First-principles data

[harmonic transition-state theory on rev-vdW-DF2] elementary step *N(CH3)2 + *HCOOH → *HN(CH3)2 + *HCOO on the Mo(111) surface (remark: this method missed its lab check on barriers): log10 of the forward rate constant in s⁻¹ at 200 °C, per site at unit coverages = 9.0, log10 of the forward rate constant in s⁻¹ at 300 °C, per site at unit coverages = 9.6, log10 of the forward rate constant in s⁻¹ at 400 °C, per site at unit coverages = 10.0, log10 of the reverse rate constant in s⁻¹ at 300 °C, per site at unit coverages = 6.0
[harmonic transition-state theory on r2SCAN+rVV10//rev-vdW-DF2] reaction Ir(MeCp)* + H* → Ir* + MeCpH* on Ir(111), MeCpH: 1-methylcyclopentadiene (remark: the same calculation in rev-vdW-DF2 missed its lab check on barriers; the saddle is only one stage's, and another may be higher; a much lower path may exist; DFT didn't follow the whole path): log10 of the forward rate constant in s⁻¹ at 200 °C, per site at unit coverages = -10.0, log10 of the forward rate constant in s⁻¹ at 300 °C, per site at unit coverages = -6.3, log10 of the forward rate constant in s⁻¹ at 400 °C, per site at unit coverages = -3.7, log10 of the reverse rate constant in s⁻¹ at 300 °C, per site at unit coverages = 6.3
[harmonic transition-state theory on RPBE//rev-vdW-DF2] reaction Ru(CH2CHCHCH2)(PhEt)* → Ru(PhEt)* + CH2CHCHCH2* on Ru(0001) precovered with 0.6 PhEt per nm², 1.59 nm² cell, PhEt: ethylbenzene (remark: DFT didn't follow the whole path; may be too fast, as any rise to the separated fragments isn't counted; the reactant is unbound in this method, so this means little): log10 k_fwd (s⁻¹) at 200 °C = 11.5, log10 k_fwd (s⁻¹) at 300 °C = 11.9, log10 k_fwd (s⁻¹) at 400 °C = 12.2
[harmonic transition-state theory on optB88-vdW//rev-vdW-DF2] decomposition of adsorbed Rh(CH2CHCH2)3 to adsorbed Rh(CH2CHCH2)2 and adsorbed CH2CHCH2 on Rh(111) with 12.7 preadsorbed H atoms per nm², A = 1.57 nm² (remark: the same calculation in rev-vdW-DF2 missed its lab check on clean surfaces' barriers; DFT didn't follow the whole path; may be too fast, as any rise to the separated fragments isn't counted): log10 k_fwd (s⁻¹) at 200 °C = 10.8, log10 k_fwd (s⁻¹) at 300 °C = 11.0, log10 k_fwd (s⁻¹) at 400 °C = 11.2